crystal & symmetry & system & theory & remark & density of states within about 0.4 eV of the Fermi energy [states/eV per atom] \\
\hline
rhombohedral ordered Ga₀.₆In₀.₄Sb & R3m & - & DFT-PBE & doubtful & 0.033 \\
cubic LiPdGa₂ & Fm3̄m & neutral vacancy on the Pd sublattice, 32-atom supercell & DFT (r2SCAN) & - & 0.248 \\